Computed values

Rb₂LiAlH₆ [Fm3̄m, cubic] by r2SCAN+rVV10 → net magnetic moment μ 0.00 μ_B/atom
KAlS2 [I-42d] by DFT-r2SCAN → net magnetic moment μ 0.00 μ_B/atom